{"compound": "near-interfacial V_O defect with one S atom added, a-SiO2 on a-InGaZnO4", "system": "z = 1.6 Å into amorphous SiO2, with z = 0 at interface 1", "method": "TASK", "remark": "one site in one model; shallow levels aren't counted", "stable charge across the gap of amorphous InGaZnO4 [e]": 0.00}